Tl2HgSiSe4 (space group I-42m), -1.5% biaxial strain in the (100) plane | DFT-PBEsol | average volume per atom 25.8 Å3/atom
InCuHgSiS4 (space group I-4) | r²SCAN+SOC | average volume per atom 21.6 Å3/atom
GaAuBi2 (space group R3m) | r²SCAN+D4 | average volume per atom 31.7 Å3/atom
Cd3Zn2Se2Te3 (space group R3m) | PET-OMAD-S (machine-learned potential) | incompressibility 47 GPa